Calculated properties

At the a mean-field microkinetic model on optB88-vdW//rev-vdW-DF2 (worse than guessing on published processes) level, thermal ALD of Rh on Rh(111) from RhCl3, then O2 (doses: 10 Pa for 2 s then 100 Pa for 10 s, with 5 s purges) (remark: this model missed its lab check; unlimited, CVD-like growth from an endless supply of gas, with solid RhO2 favoured) shows a net growth per cycle of rhodium at a deposition temperature of 400 °C of 23 atoms/nm². At the a mean-field microkinetic model on RPBE//rev-vdW-DF2 (worse than guessing on published processes) level, thermal ALD of RhSi on Si-terminated MnP-type RhSi(011) (axes b < a < c) from Rh(CH2CHCH2)3, then SiH2Cl2 (doses: 10 Pa for 2 s then 100 Pa for 10 s, with 5 s purges) (remark: this model missed its lab check; growth from the precursor alone may be false; the precursor already loosens a ligand as it lands; the model has no sink for the precursor's carbon, so any that stays limits growth; some by-products' volatility is assumed; no growth of RhSi, with solid C favoured; that may be false, as this functional puts deposition too far uphill; not yet steady) shows a net growth per cycle of rhodium at a deposition temperature of 100 °C of 0.0097 atoms/nm², a net growth per cycle of silicon at a deposition temperature of 100 °C of 0.0097 atoms/nm², a net growth per cycle of rhodium at a deposition temperature of 200 °C of 0.0076 atoms/nm² and a net growth per cycle of silicon at a deposition temperature of 200 °C of 0.00 atoms/nm².